one N atom replacing one O atom in amorphous Ga-Zn oxide (Ga:Zn atomic ratio 1:1), charge 0, with N bonded to Ga at 1.86 Å, Zn at 1.86 Å, Zn at 1.94 Å by r2SCAN (remark: a learned potential made the glass) => Bader charge of that N -1.16 e
gas-phase dissociative electron attachment e⁻ + iPr-fmd → (CH3)2CHNCHN + iPr⁻, parent molecule: the neutral radical of the N,N'-diisopropylformamidinato ligand by ωB97M-V//ωB97X-D3(BJ) (remark: not checked against measurements) => thermochemical threshold energy at 0 K 3.54 eV
Si-Si scission by HF2⁻(aq) (Si model cluster: Si(SiH3)(OH)2-SiH3), 3 further explicit waters, etchant at 1 mol/L, associative path by DLPNO-CCSD(T)/CBS//B3LYP-D4 plus ωB97M-V/SMD solvation (remark: this method missed its lab check; the change with temperature is unreliable) => log10 of the Eyring rate per bond in s⁻¹ (80 °C, 1 mol/L of etchant) 2.8
reaction Al(N(CH3)2)(EtCp)* → Al(N(CH3)2)* + (EtCp)* on Al/Co-terminated CoAl(110) by rev-vdW-DF2 (remark: this method puts whole depositions too far uphill) => reaction energy (each species adsorbed separately) -0.13 eV
reaction Rh(acac)(cod)* → Rh(acac)* + cod* on Rh(111) precovered with 10.2 Si per nm², 1.57 nm² cell, acac: acetylacetonate, cod: 1,5-cyclooctadiene by harmonic transition-state theory on RPBE//rev-vdW-DF2 (remark: the barrier may be far too high, as the path may not begin at the reactant's lowest pose; the surface itself rearranges; only an estimate, as no saddle converged; may be too fast, as any rise to the separated fragments isn't counted) => log10 of the reaction probability per collision from the gas (300 °C) -10.0
2H-MoSe2, B in an interstitial position (B_i) by G₀W₀@r²SCAN + r²SCAN+rVV10 relaxation energies (remark: a lower state may be missing; a charge may not be stable; not converged with the cell's size; not checked against measurements) => transition level above valence band (+1/0) 0.47 eV, transition level above valence band (0/-1) 0.74 eV
cubic TiN [Fm-3m, #225], in biaxial tension in (100), equal strains in the plane, free along its normal by r2SCAN (remark: past the first instability in r2SCAN) => mean in-plane true stress (at 18% biaxial strain) 40.1 GPa, mean in-plane true stress (at 20% biaxial strain) 39.3 GPa
AlMe2Cl adsorbed on amorphous InGaZnO4 with 6.9 OH per nm², coverage 0.86 per nm², intact by rev-vdW-DF2//r²SCAN+rVV10 (remark: not checked against measurements; one small patch, and a learned potential made the glass; the surface is metastable, as it has a lower form; a bond of the surface opens) => adsorption energy (against half a free [AlMe2Cl]2 molecule) -1.32 eV